We ran MACE-MPA-0 (machine-learned potential) on tetragonal intermetallic NiCu4 (space group P4_2/m, #84) and found that its lowest zone-centre optic mode frequency (negative when imaginary) is 120.7 cm^-1. When hexagonal zirconium tungsten molybdenum sulfide (ZrWMo2S8) (space group P-6m2, #187) is calculated with GFN1-xTB (tight binding) (remark: doubtful: it relaxed to a cell whose proportions differ from the given one's by over 8%), the lowest zone-centre optic mode frequency (negative when imaginary) is 15.49 cm^-1.